DFT results

Task: estimate the PBEsol result for the (101) Bi2O2Te surface (I4/mmm) (11.3 Å film).
Answer: γ_surf 0.54 J/m^2

Task: estimate the PBEsol result for the (010) In3P2As surface (Imm2) (6.3 Å film).
Answer: γ_surf 0.72 J/m^2

Task: estimate the PBE result for the (100) ordered RuGe0.5Si0.5 surface (P2_1) (9.6 Å film).
Answer: γ_surf 1.77 J/m^2

Task: estimate the PET-MAD-S 1.6 (machine-learned potential) result for the (100) NiRhAs surface (P4/nmm) (7.1 Å film).
Answer: γ_surf 1.59 J/m^2